| formula | case | method | remark | oxygen-17 quadrupolar coupling C_Q [MHz] |
|---|---|---|---|---|
| amorphous InGaZnO$_{4}$ generated with a cooling rate of 270 K/ps | O atom (bonded to 2 In, 1 Ga and 1 Zn; 3.76 Å from the defect) at an O vacancy holding two H (charge +2; as one H on metal and a hydroxyl; the missing O was bonded to 2 Ga and 1 Zn; nearest metals Ga at 1.8 Å, Zn at 1.9 Å, Ga at 2.4 Å, In at 2.8 Å and Zn at 3.6 Å) | HSE06 on r2SCAN geometries | such values missed their lab check; a learned potential made the glass; includes a lasting rearrangement of the glass | -3.22 |